Simulation summary

1. pseudomorphic Si0.5Ge0.5/Si(001), Ge atom (bonded to 2 Si at 2.39 to 2.69 Å and 2 Ge at 2.45 to 2.52 Å; 2.1 Å from the defect's centre; 6.6 Å into the Si0.5Ge0.5 from the interface) at a Ge vacancy (charge -2; 7.8 Å into the Si0.5Ge0.5 from the interface) in a stack: PBEsol ΔSCF on HSE06 geometries (remark: atoms' shifts narrowly missed their lab check; one small model of the interface) XPS binding-energy shift of Ge 2p from the same atom's defect-free value -0.78 eV, initial-state Ge 2p binding energy shift relative to the same atom in the defect-free structure -0.68 eV, final-state contribution to the Ge 2p core-level shift relative to the same atom without the defect -0.10 eV
2. GeO2/Ge(001) interface, Ge atom (bonded to 2 O at 1.75 to 2.04 Å and 2 Ge at 2.43 to 2.45 Å; 2.5 Å from the defect's centre; 1.0 Å into the Ge from the interface) at interstitial H (charge +1; 0.1 Å into the amorphous GeO2 from the interface) in a stack: r2SCAN ΔSCF on HSE06 geometries (remark: atoms' shifts narrowly missed their lab check; one small model of the interface) Ge 2p binding energy minus its mean over interior atoms of the germanium without the defect 1.53 eV